Formula & Symmetry & Theory & Result \\
\hline
Mg2Ni4SnSb & P4/mmm & DFT (PBEsol) & shear modulus 51 GPa; Young's modulus 134 GPa \\
tetragonal CdHg$_2$MgTe$_4$ & I$\bar{4}$2m, #121 & derived from AMSET without the carriers' screening of phonons (r²SCAN's bands fitted to HSE06's, with spin-orbit coupling), and from the phonons' Boltzmann equation (r²SCAN+rVV10) & peak figure of merit with holes at 300 K for the calculated lattice 0.24 \\